Calculated properties

At the HSE06 hybrid DFT level, $\mathrm{Hf_{La}}$–$\mathrm{Hf_{La}}$ in A-La$_{2}$O$_{3}$ (charge +1, spin 1/2, about C1 symmetry, nucleus: La with 7 O at 2.40 to 2.85 Å, 5.08 Å from the atom with the most spin) (remark: this charge is never the stable one; the isotropic part lacks core polarization) shows a ¹³⁹La isotropic hyperfine coupling constant of -11.9 MHz and an anisotropic HF constant b of ¹³⁹La (defined by A∥ = a + 2b) of 3.01 MHz.
At the HSE06 hybrid DFT level, $\mathrm{La_{Zr}}$–$\mathrm{La_{Hf}}$ in ordered Hf$_{0.5}$Zr$_{0.5}$O$_{2}$ (Pc, monoclinic) (polar orthorhombic phase, Hf and Zr in alternate (001) planes, charge -1, spin 1/2, about C1 symmetry, nucleus: La with 8 O at 2.22 to 3.00 Å, part of the defect, 6.36 Å from the atom with the most spin) (remark: this charge is never the stable one; the defect's images may have set the spin's place; the isotropic part lacks core polarization) shows a ¹³⁹La isotropic hyperfine coupling constant of -0.54 MHz and an anisotropic HF constant b of ¹³⁹La (defined by A∥ = a + 2b) of 0.09 MHz.